Calculated properties

Compound & Space group & System & Method & K$_0$ [GPa] & expt. \\
\hline
KI & Fm$\bar{3}$m, #225 & - & DFT (PBEsol) & 13 & bulk modulus 11.9 GPa (single crystal, 298 K, from single-crystal elastic constants) \\
K$_2$ICl & P4/mmm, #123 & - & DFT (PBEsol) & 14 & - \\
ScAlN2 & P4/mmm & - & PET-OMAD-S (machine-learned potential) & 207 & - \\
α-CsCl & Pm-3m & - & DFT (LDA) & 25 & bulk modulus 18.27 GPa (CsCl structure, 298 K, from single-crystal elastic constants) \\
RhIrAgCu & P3m1 & - & DFT (r2SCAN) & 201 & - \\
VCr$_3$ & Fm$\bar{3}$m, #225 & - & DFT (PBEsol) & 262 & - \\
W$_5$Mo$_3$ & R32, #155 & - & DFT (PBEsol) & 300 & - \\
BaS & Fm-3m & on the lattice of SrS & DFT (PBE) & 86 & unstrained BaS (6-coordinated): bulk modulus 55.1 GPa \\